Calculated properties

At the rev-vdW-DF2//r2SCAN+rVV10 level, the removal of one surface atom as Ru(g) on Ru(10-10) slab, initially bare, with Br surface coverage of 8.7 atoms per square nanometre (0.92 nm² slab cell) (remark: not checked against measurements; an upper bound; its electronic state is in doubt; r2SCAN+rVV10's magnetism here may be an artefact) shows a removal energy of the most easily removed site found, with surface species providing any ligands of 7.82 eV. According to RPBE//r2SCAN+rVV10, the removal of one surface atom as SiCl(g) on H-capped 4H-SiC(0001) with 6.1 H per nm² swapped for Cl (one H on every top Si before exchange) (0.98 nm² slab cell) (remark: not checked against measurements; an upper bound; on the hexagonally stacked one of this polytype's two terraces) has a removal energy of the most easily removed site found, with surface species providing any ligands of 7.73 eV. At the rev-vdW-DF2//r2SCAN+rVV10 level, the removal of one surface atom as HfF(g) on initially clean HfN(100) after adsorption of 1.2 F atoms per nm² (0.81 nm² slab cell) (remark: not checked against measurements; an upper bound) shows a removal energy of the most easily removed site found, with surface species providing any ligands of 7.86 eV. At the rev-vdW-DF2//r2SCAN+rVV10 level, the removal of one surface atom as Ge(g) on Ge(110), with one H on each top Ge atom, after adsorbing 26.5 O per nm² (1.36 nm² cell) (remark: not checked against measurements; a rebuilt layer, which a real surface needn't reach; an upper bound) shows a removal energy of the most easily removed site found, with surface species providing any ligands of 4.60 eV. At the rev-vdW-DF2//r2SCAN+rVV10 level, the removal of one surface atom as In(g) on initially bare In0.5Ga0.5As(110), after adsorbing 16.5 Cl per nm² (1.46 nm² cell) (remark: not checked against measurements; a rebuilt layer, which a real surface needn't reach; an upper bound; the alloy is an ordered stand-in) shows a removal energy of the most easily removed site found, with surface species providing any ligands of 3.86 eV. According to RPBE//r2SCAN+rVV10, the removal of one surface atom as H2O(g) on (0001)-oriented α-quartz SiO$_{2}$ taken from a bare surface of siloxane bridges to a loading of 2.8 adsorbed HBr per nm² (1.44 nm² slab cell) (remark: not checked against measurements; a rebuilt layer, which a real surface needn't reach; an upper bound) has a removal energy of the most easily removed site found, with surface species providing any ligands of 0.57 eV. According to HSE06//r2SCAN+rVV10, the removal of one surface atom as GaCl3(g) on GaN(10-10), with one OH on each top Ga and one H on each top N, after replacing 6.1 OH per nm² by Cl (0.99 nm² cell) (remark: not checked against measurements; an upper bound) has a removal energy of the most easily removed site found, with surface species providing any ligands of 5.20 eV. At the rev-vdW-DF2//r2SCAN+rVV10 level, the removal of one surface atom as AlCl3(g) on AlN(0001) with 75% of the surface Al atoms terminated by NH$_{2}$ and 25% by NH$_{3}$, after adsorption of 8.0 HCl/nm² (1.00 nm² slab cell) (remark: not checked against measurements; an upper bound; the polar slab has an unscreened field) shows a removal energy of the most easily removed site found, with surface species providing any ligands of 6.28 eV. At the rev-vdW-DF2//r2SCAN+rVV10 level, the removal of one surface atom as W(g) on W(110) slab, initially bare, with N surface coverage of 10.6 atoms per square nanometre (0.85 nm² slab cell) (remark: not checked against measurements; a rebuilt layer, which a real surface needn't reach; an upper bound) shows a removal energy of the most easily removed site found, with surface species providing any ligands of 9.49 eV. At the rev-vdW-DF2//r2SCAN+rVV10 level, the removal of one surface atom as CO(g) on diamond(111), with one H on each top C atom, after adsorbing 1.1 O per nm² (0.88 nm² slab cell) (remark: not checked against measurements; an upper bound) shows a removal energy of the most easily removed site found, with surface species providing any ligands of 4.94 eV. At the HSE06//r2SCAN+rVV10 level, the removal of one surface atom as H2O(g) on hydroxylated α-Al2O3(1-102), with 4.1 terminal OH and 4.1 bridging OH per nm², after adsorbing 3.3 HCl per nm² (1.22 nm² slab cell) (remark: not checked against measurements; an upper bound; the starting surface has a lower form) shows a removal energy of the most easily removed site found, with surface species providing any ligands of 1.35 eV. According to HSE06//r2SCAN+rVV10, the removal of one surface atom as GeF4(g) on fluorine-terminated rutile GeO$_{2}$(110) slab (5.6 on-top and 5.6 bridge-site F per nm²) that has adsorbed 1.9 HF per nm² (1.07 nm² slab cell) (remark: not checked against measurements; an upper bound; sensitive to the slab's thickness) has a removal energy of the most easily removed site found, with surface species providing any ligands of 1.58 eV.